First-principles data

Task: estimate the PBEsol+DMFT result for tantalum cobalt sulfide (Ta₉Co₂S₆) in P-62m, hexagonal.
Answer: max. long-lived d moment (PM state) 0.173 μ_B and largest equal-time local magnetic moment of any d shell 1.456 μ_B

Q: What does EV93 give for YbAgBi in P63mc?
A: The DOS near EF (about ±0.2 eV) is 0.062 states/eV per atom.

Q: What does PET-MAD-S 1.6 (machine-learned potential) give for neutral antisite Se on the In sublattice (Se_In) (5-fold site) in indium selenide (In₃Se₂) in Fdd2, orthorhombic (supercell of 30 atoms, under indium-rich conditions)?
A: The energy of formation is 0.29 eV.

Q: What does MACE-MPA-0 (machine-learned potential) give for a neutral I vacancy (V_I) (5-fold site) in Rb₂PdI₆ (rubidium hexaiodopalladate) in I4/m, tetragonal (relative to the pure elements, supercell of 36 atoms)?
A: The energy of formation is 0.52 eV.

Task: estimate the HSE06 result for a neutral Mo vacancy (Vac_Mo) in vanadium molybdenum carbide (VMoC) in P3m1, trigonal (cell size N_atoms = 27).
Answer: DOS near EF (about ±0.4 eV) 0.371 states/eV per atom

Task: estimate the r²SCAN+SOC result for C substituting for N (site 1 of 3) in In2Al2N3P in Pm (1 in 12) (remark: doubtful: it includes the strain energy of another functional's geometry).
Answer: substitution energy 2.19 eV

Task: estimate the r2SCAN result for the (110) surface of Rh3Cu4 in I4/mmm (3.8 Å film).
Answer: mean NN distance 2.467 Å, film thickness t from the outermost nuclear positions 1.910 Å and closest atom–atom distance 2.426 Å

Task: estimate the LDA result for Y8P3Te4Se in R-3m.
Answer: DOS near EF (about ±0.4 eV) 0.384 states/eV per atom

Task: estimate the PBEsol result for a neutral Rh interstitial in Ca2RuRh3Si4 in P-4m2 (30-atom cell, from the pure elements).
Answer: energy of formation 1.23 eV

Q: What does r²SCAN+SOC give for a (11-20)-oriented surface of Y₂C (diyttrium carbide) in P-3m1, trigonal (3.5 Å slab) (remark: doubtful)?
A: The DOS near EF (about ±0.2 eV) is 1.047 states/eV per atom.

Task: estimate the r2SCAN result for Bi substituting for Zr (Bi_Zr) in barium zirconium titanium oxide (Ba₂ZrTiO₆) in P4mm, tetragonal (substitution level 1/4).
Answer: a 5.789 Å, unit cell dimension c 4.239 Å, average of the 6 shortest interatomic distances from the doping site 2.194 Å and relative variation of the volume per atom 1.834 %

Q: What does HSE06 give for a neutral Ta vacancy (V_Ta) (next to 6 Mo and 8 Ta) in Ta-Mo compound Ta₃Mo₂ in R-3m, rhombohedral (supercell of 35 atoms, under tantalum-rich conditions) (remark: doubtful: it includes the strain energy of another functional's geometry)?
A: The energy of formation is 5.84 eV.

Task: estimate the MACE-MPA-0 (machine-learned potential) result for Ti₄Ru₂Fe₄Ir₂Zn₃Ga in Fmm2, orthorhombic.
Answer: Hill-averaged shear modulus GH 78.14 GPa, E_VRH 204.6 GPa, frequency of the highest optical mode at Γ in the computed cell 238.7 cm^-1, Ti₂RuFe₂IrGa₂–Ti₂RuFe₂IrZn₂ mixing energy (P-4m2 endmembers as reference) -0.650 meV atom⁻¹, Hill-averaged Poisson ratio 0.309 and polycrystalline longitudinal elastic wave velocity vl 5.409 km/s

Q: What does r²SCAN+D3(BJ) give for Au substituting for Hg in HgO in P3221 (1 in 12)?
A: The calculated gap between the highest occupied and lowest unoccupied levels is 0.325 eV.

Task: estimate the r²SCAN+D3(BJ) result for P substituting for Se (P_Se) (next to 3 Zr) in ZrPtSe₂Te₂ in P3m1, trigonal (substitution level 1/8).
Answer: substitution energy 1.31 eV

Task: estimate the r2SCAN result for a (010)-oriented surface of Mn-Co compound MnCo₂ in Cmcm, orthorhombic (6.3 Å slab) (remark: doubtful).
Answer: net magnetic moment μ 2.30 μ_B/atom

Task: estimate the PBEsol+U result for scheelite-type uranium orthosilicate.
Answer: net magnetic moment μ 0.33 μ_B/atom

Q: What does mBEEF give for SnMoPtSe6 in Cm?
A: The DOS near EF (about ±0.4 eV) is 0.421 states/eV per atom.

Q: What does PBEsol+DMFT give for Hf substituting for V in D022 VPt3 in I4/mmm (1 in 9)?
A: The max. long-lived d moment (PM state) is 0.642 μ_B and the largest equal-time local magnetic moment of any d shell is 1.971 μ_B.

Q: What does r2SCAN give for a (101)-oriented surface of RbCaCl₃ (rubidium calcium chloride) in P4/mbm, tetragonal (8.7 Å slab)?
A: The VBM depth below vacuum is 7.32 eV.

Task: estimate the SevenNet-0 (machine-learned potential) result for potassium lead phosphide (KPbP) in P6₃mc, hexagonal.
Answer: elastic modulus C44 8.96 GPa and Hill-averaged Poisson ratio 0.268

Task: estimate the LDA result for the Ag-Al compound Ag₅Al in Cmmm, orthorhombic.
Answer: DOS near EF (about ±0.2 eV) 0.294 states/eV per atom

Task: estimate the mTASK result for a (101)-oriented surface of gold aluminum sulfide (AuAlS₂) in P4₂/m, tetragonal (16.7 Å slab).
Answer: calculated band gap 3.84 eV

Task: estimate the LDA result for Hf substituting for Sc (Hf_Sc) in Sc-Zn-Al compound Sc₂ZnAl₃ in R-3m, rhombohedral (substitution level 1/8).
Answer: DOS near EF (about ±0.4 eV) 0.681 states/eV per atom